PBEsol gives Ag solute occupying a host-atom site in the Σ5 (210)/[001] symmetric tilt GB of fcc Cu (1 Ag/(0.14 nm² GB), tension ⊥ GB, T = 0 K, fixed lateral cell, 30-site bicrystal, min. width 3.6 Å, GB–GB distance 12 Å, ε vs. clean bicrystal length, tension > 0) (remark: not fully relaxed) a normal stress at 20.25% strain of 12.2 GPa and a normal stress at 21% strain of 11.9 GPa.
PBEsol predicts that the Sigma 3 (111)[11̄0] symmetric tilt grain boundary in RhAl of CsCl type (uniaxial strain along the GB normal at 0 K with no lateral strain, 28-site bicrystal supercell, shortest dimension 4.2 Å, 12 Å between GBs, E_cut = 450 eV, zero strain at the clean bicrystal length, positive in tension) has a normal stress at 12% strain of 13.7 GPa.
PBEsol predicts that the Σ5 [001]-axis symmetric tilt grain boundary with (210) boundary plane in fcc Ir (uniaxial strain along the GB normal at 0 K with no lateral strain, 30-site bicrystal supercell, shortest dimension 3.9 Å, 13 Å between GBs, E_cut = 450 eV, zero strain at the clean bicrystal length, positive in tension) (remark: a rearranged structure's, as it has already given way in part) has a normal stress at 15% strain of 28.5 GPa and a normal stress at 18% strain of 33.0 GPa.
RPBE gives the (11-21)[1-100] symmetric tilt grain boundary in hcp Ti (pulled along its normal at 0 K with the lateral lattice held, 36-site bicrystal 5.1 Å across at its narrowest with boundaries 13 Å apart, 520 eV cutoff, strain counted from the clean bicrystal's length, tension positive) (remark: a lower structure of the boundary may exist; the cell's two boundaries interact; not fully relaxed) a normal stress at 33% strain of 10.5 GPa.